compound	symmetry	case	method	vacuum work function [eV]	experiment
C16 NiZr2	I4/mcm, tetragonal	(100) face, spin polarization neglected	r²SCAN+rVV10	3.8	-
intermetallic Nd3Ni2Sn7	Cmmm, orthorhombic	(151) face, spin polarization neglected	r²SCAN	3.9	-
Ti2SrAs2O	P4/mmm, tetragonal	(001) face	r²SCAN	1.7	-
manganese beryllium silicide MnBe2Si	R3m, rhombohedral	(11-20) face	PBEsol	4.6	-
Hf3Ni5	Cmcm	(310) surface, no spin	r²SCAN	4.1	-
molybdenum iridium boride Mo2IrB2	Pnnm, orthorhombic	(110) face	PBEsol	4.6	-
Er5Ge3N	P6_3/mcm, hexagonal	(10-12) face	r²SCAN	2.9	-
lutetium cobalt boride LuCoB4	Pbam, orthorhombic	(211) face, spin polarization neglected	r²SCAN	4.2	-
beta-Pd2As	-	(10-11) face	r²SCAN	4.8	-
intermetallic Na2Ba2Mg15	R-3m, rhombohedral	(01-12) face	r²SCAN+rVV10	3.2	-
Ba2Al3Si	Pmm2	(110) surface	r²SCAN	3.0	-
scandium platinum antimonide Sc2Pt9Sb	P4/mmm, tetragonal	(001) face	r²SCAN+rVV10	4.5	-
SmMn6Sn6	P6/mmm	(11-20) surface	RPBE	3.8	-
intermetallic Hf3Co8Ga	R-3m, rhombohedral	(0001) face	r²SCAN	3.9	-
tantalum telluride TaTe4	P4/mcc, tetragonal	(100) face	PBEsol	4.7	-
intermetallic Fe2Pt5	C2/c, monoclinic	(201) face	r²SCAN	5.2	-
HfPd5	Cmmm	(131) surface	r²SCAN+rVV10	4.8	-
intermetallic MgAg6Zn6	R-3, rhombohedral	(21-31) face	r²SCAN	4.3	-
intermetallic Hf2CuAl3	R-3m, rhombohedral	(02-21) face	r²SCAN	4.1	-
intermetallic YPt2Al	P6_3/mmc, hexagonal	(11-20) face	r²SCAN	3.9	-
intermetallic Zr2Ni7	C2/m, monoclinic	(001) face, spin polarization neglected	r²SCAN	4.9	-
orthorhombic perovskite NbSrO3	-	(001) face	r²SCAN+rVV10	2.8	-
hexagonal TaB2	-	(11-22) face	PBEsol	4.4	TaB2 (P6/mmm): work function = 4.09 eV (298 K)
Sc3SbS	Pnma	(103) surface	r²SCAN+rVV10	3.3	-
La3SiBr3	I4132	(100) surface	r²SCAN	2.6	-
intermetallic Pd2Cu3	P4/mmm, tetragonal	(110) face	r²SCAN	4.9	-
intermetallic Ni2Pd	I4/mmm, tetragonal	(103) face	r²SCAN	4.8	-
hcp Mg	-	(10-11) face	r²SCAN+rVV10	3.9	Mg (P63/mmc): work function = 3.63 eV (contact potential)
NaIr2O6	P-31m	(0001) surface	r²SCAN	5.0	-
intermetallic Sc2Mn3Ir	C2/m, monoclinic	(20-1) face	r²SCAN	3.1	-
Ta2Ge	I4/mmm	(103) surface	r²SCAN	4.3	-
TmFe3Si2	P6/mmm	(20-21) surface	r²SCAN	3.9	-